Calculated properties

At the DD-PBE0 on HSE06 geometries level, a vacancy of Al in alpha-Al2O3 (R-3c) (charge +1, spin 1, about C1 symmetry, nucleus: Al with 6 O at 1.84 to 2.01 Å, 1.87 Å from the atom with the most spin, mean of 2 alike) (remark: the state is in doubt) shows a ²⁷Al nuclear quadrupole coupling constant (NQCC) of -2.35 MHz and a spin density integrated over the atom's Voronoi cell of -0.004 electrons.
According to r2SCAN on HSE06 geometries, C on N's site in wurtzite AlN (P63mc) (charge 0, spin 1/2, about Cs symmetry, nucleus: Al with 4 N at 1.89 to 1.91 Å, 2.98 Å from the atom with the most spin) has a ²⁷Al nuclear quadrupole coupling constant (NQCC) of 2.75 MHz and a spin density integrated over the atom's Voronoi cell of -0.001 electrons.